First-principles data

Ga-Zn-O in the amorphous phase (Ga:Zn at. ratio 1:5), Zn atom (bonded to 4 O at 1.88 to 2.10 Å) (the lower in coupling of 2 such), quenched sample no. 5, free of defects | DFT (r2SCAN) (remark: such values missed their lab check; a learned potential made the glass) | ⁶⁷Zn NQCC (C_Q) -32.9 MHz | quadrupolar asymmetry 0.15
Ga-Zn-O in the amorphous phase (Ga:Zn at. ratio 1:2), Zn atom (bonded to 4 O; 2.10 Å from the defect) at an O vacancy holding one H (charge +1; as H on metal; the missing O was bonded to 1 Ga and 2 Zn; nearest metals Ga at 1.7 Å, Zn at 2.0 Å, Zn at 2.1 Å, Ga at 3.0 Å and Zn at 3.4 Å) | DFT (r2SCAN) (remark: such values missed their lab check; a learned potential made the glass) | ⁶⁷Zn NQCC (C_Q) 29.1 MHz | quadrupolar asymmetry 0.52
amorphous In-Zn oxide (In:Zn = 1:2), Zn atom (bonded to 4 O; 2.02 Å from the defect) at an O vacancy (charge +2; the missing O was bonded to 4 Zn; nearest metals Zn at 2.0 Å, Zn at 2.4 Å, Zn at 2.8 Å, Zn at 2.8 Å and Zn at 3.1 Å) | LAK on r2SCAN geometries (remark: such values missed their lab check; a learned potential made the glass; includes a lasting rearrangement of the glass) | ⁶⁷Zn NQCC (C_Q) 29.8 MHz
In-Zn-O in the amorphous phase (In:Zn at. ratio 1:5), Zn atom (neighbours O at 1.91, 1.96 and 2.13 Å; H at 1.79 Å; nearest metal Zn at 2.67 Å; 1.79 Å from the defect) at an O vacancy holding one H (charge -1; as H on metal; the missing O was bonded to 1 In and 3 Zn; nearest metals Zn at 1.8 Å, Zn at 2.0 Å, Zn at 2.2 Å, In at 2.7 Å and Zn at 3.0 Å) | HSE06 on r2SCAN geometries (remark: such values missed their lab check; a learned potential made the glass; it may ionize in a larger cell; metals trap two of the electrons, and in HSE06 such forms are almost never as stable as charge +1; includes a lasting rearrangement of the glass) | ⁶⁷Zn NQCC (C_Q) -26.0 MHz | quadrupolar asymmetry 0.35